First-principles data

| Crystal | Symmetry | Functional | Result |
|---|---|---|---|
| SeBr₂ | Fd-3m | r2SCAN+rVV10 | mean net atomic charge of Se from Bader analysis 0.21 e; mean net atomic charge of Br from Bader analysis -0.11 e |
| Ni2IrPdSi2 | P4mm | DFT-r2SCAN | mean net atomic charge of Ni from Bader analysis -0.24 e; mean net atomic charge of Ir from Bader analysis -0.87 e; mean net atomic charge of Pd from Bader analysis -0.35 e; mean net atomic charge of Si from Bader analysis 0.85 e |
| PtAu₃Sn₆ | P2₁/c | DFT-r2SCAN | mean net atomic charge of Pt from Bader analysis -1.15 e; mean net atomic charge of Au from Bader analysis -0.84 e; mean net atomic charge of Sn from Bader analysis 0.61 e |
| C₁₄H₁₈BrNO₃S | P-1 | r2SCAN+rVV10 | mean net atomic charge of C from Bader analysis 0.04 e; mean net atomic charge of H from Bader analysis 0.04 e; mean net atomic charge of O from Bader analysis -1.16 e; mean net atomic charge of N from Bader analysis -0.68 e; mean net atomic charge of S from Bader analysis 3.03 e; mean net atomic charge of Br from Bader analysis -0.16 e |